DFT results

V_O near the a-ZrO2/a-Al2O3 interface, 0.0 Å from interface 1 in a-Al2O3, coordinated by 2 Al and 1 Zr
functional: r²SCAN
remark: one site in one model; the glass itself may hold the carrier; not converged with the cell's size; an unsure charge correction; the same calculation in HSE06 missed its lab check
thermodynamic charge-state transition energy (+1/0) measured from the valence band top of amorphous ZrO2: 3.98 eV